Calculated properties

When a Cr atom occupying a Fe lattice site (CrFe) in tetragonal FeRh₂S₄ in I4₁/amd (1 of 4 replaced) is calculated with PBEsol (remark: doubtful), the cell parameter a is 6.810 Å, the lattice parameter c is 9.650 Å, the ⟨d_NN⟩ (dopant site, 4-fold coordination) is 2.210 Å and the per-atom volume change ΔV/V_0 is 4.191 %.